Simulation summary

| Compound | Symmetry | System | experimental value | Functional | Remark | Result |
|---|---|---|---|---|---|---|
| rutile GeO2 | - | [110], [001] shear strain component = +3.38% | - | PET-OMat-S (machine-learned potential) | - | lowest ω_opt(Γ) (< 0 if imaginary) 103.9 cm⁻¹ |
| InGaZnO4 | R3m | -1.2% biaxial strain in the (0001) plane | - | GGA-PBEsol | - | lowest ω_opt(Γ) (< 0 if imaginary) 85.09 cm⁻¹ |
| Pb2SSe | P-4m2, #115 | - | - | LAK | - | lowest ω_opt(Γ) (< 0 if imaginary) -48.75 cm⁻¹ |
| Al2GaPAs2 | Cm, #8 | - | - | GFN1-xTB (tight binding) | - | lowest ω_opt(Γ) (< 0 if imaginary) 66.11 cm⁻¹ |
| marcasite-type RuSb2 | Pnnm, #58 | - | - | vdW-DF-C09 | - | lowest ω_opt(Γ) (< 0 if imaginary) 88.94 cm⁻¹ |
| Na2CO3 | C2/m, #12 | - | refractive index = 1.535 (powder) | r²SCAN | - | lowest ω_opt(Γ) (< 0 if imaginary) -57.90 cm⁻¹; mean high-frequency relative permittivity 2.273; isotropically averaged refractive index n(λ → ∞) 1.508 |
| AuP2SbSe6 | C2, #5 | - | - | MACE-MPA-0+D3(BJ) (machine-learned potential) | - | lowest ω_opt(Γ) (< 0 if imaginary) -46.70 cm⁻¹ |
| SnCuO2 | - | two-dimensional (2D) nanosheet | - | RPBE | - | lowest ω_opt(Γ) (< 0 if imaginary) 149.1 cm⁻¹ |
| 2H-CuAlO2 | P63/mmc | - | - | rigid-ion Morse (force field) | - | lowest ω_opt(Γ) (< 0 if imaginary) -83.24 cm⁻¹ |
| Hg2Pt | P4/mmm, #123 | uniaxially strained by -3% along [110] | - | r²SCAN | - | lowest ω_opt(Γ) (< 0 if imaginary) 49.10 cm⁻¹ |
| GeSiO4 | P63, #173 | using the SnSiO4 cell parameters | - | rigid-ion Morse (force field) | doubtful | lowest ω_opt(Γ) (< 0 if imaginary) 87.86 cm⁻¹ |
| BaPbHf2O6 | Pmm2 | - | - | SevenNet-l3i5 (machine-learned potential) | - | lowest ω_opt(Γ) (< 0 if imaginary) -59.10 cm⁻¹ |
| Ge2ZrTiO6 | I4mm, #107 | - | - | GGA-PBEsol | - | lowest ω_opt(Γ) (< 0 if imaginary) -186.0 cm⁻¹ |
| CoFe2Mn | C2/m, #12 | - | - | MEAM (force field) | - | lowest ω_opt(Γ) (< 0 if imaginary) 74.77 cm⁻¹ |
| Al4Se3S | P3m1, #156 | under biaxial strain of +3% in the (0001) plane, other dimensions fixed | - | PBE+D3(BJ) | - | lowest ω_opt(Γ) (< 0 if imaginary) 22.06 cm⁻¹; mean high-frequency relative permittivity 6.317 |
| AgCuGeS3 | Cm | - | - | SevenNet-l3i5 (machine-learned potential) | - | lowest ω_opt(Γ) (< 0 if imaginary) 45.99 cm⁻¹ |
| 1T-TaSe2 | - | under biaxial strain of -2.25% in the (0001) plane, other dimensions fixed | - | DFT-LDA | - | lowest ω_opt(Γ) (< 0 if imaginary) 161.4 cm⁻¹ |
| NiAl2 | P-3m1 | +1.5% biaxial strain in the (0001) plane, other dimensions held | - | GGA-PBEsol | - | lowest ω_opt(Γ) (< 0 if imaginary) 166.3 cm⁻¹ |
| GaIn3Se2S2 | P3m1, #156 | under biaxial strain of -3% in the (0001) plane, other dimensions fixed | - | PET-OMat-S+D3(BJ) (machine-learned potential) | - | lowest ω_opt(Γ) (< 0 if imaginary) 21.26 cm⁻¹ |
| Ga4Te2SeS | P3m1, #156 | - | - | PET-OMat-S+D3(BJ) (machine-learned potential) | - | lowest ω_opt(Γ) (< 0 if imaginary) 17.41 cm⁻¹ |
| Ga3InP4 | R3m, #160 | biaxial ε∥ = +1.5%, (0001) plane | - | GGA-PBEsol | - | lowest ω_opt(Γ) (< 0 if imaginary) 52.16 cm⁻¹ |
| TaNbSi2 | P4/mmm, #123 | - | - | PET-OMat-S (machine-learned potential) | - | lowest ω_opt(Γ) (< 0 if imaginary) -76.10 cm⁻¹ |
| SnCdS3 | R32, #155 | - | - | GGA-PBEsol | - | lowest ω_opt(Γ) (< 0 if imaginary) 47.15 cm⁻¹ |
| FeSi-type OsSi | P213 | - | - | PET-OMat-S (machine-learned potential) | - | lowest ω_opt(Γ) (< 0 if imaginary) 120.6 cm⁻¹ |